Calculated properties

| Compound | Symmetry | Functional | Volume [Å³ per atom] |
|---|---|---|---|
| LuInO3 | I4/mcm | PBE | 13.3 |